First-principles data

We ran DFT (PBEsol) on ordered Mg$_{0.5}$Zn$_{0.5}$O in R$\bar{3}$m, rhombohedral (remark: without LO-TO splitting) and found that its highest zone-center phonon frequency is 535 cm⁻¹. When Ta$_{2}$GeC in P$\bar{4}$m2, tetragonal is calculated with DFT (PBE), the density is 9.750 g/cm³, the mean distance to the nearest neighbour is 2.196 Å, the lattice constant a is 3.666 Å, the lattice constant c is 5.658 Å and the mean distance from the Ta site to its 2 nearest neighbours is 2.039 Å. We ran PBE0@PBE on RbLuAsI in R3m and found that its calculated smallest direct gap is 3.521 eV. When rock-salt NaCl in Fm-3m is calculated with DFT (PBE), the bulk modulus is 24 GPa. Measurements on it find a bulk modulus of 23.8 GPa (adiabatic).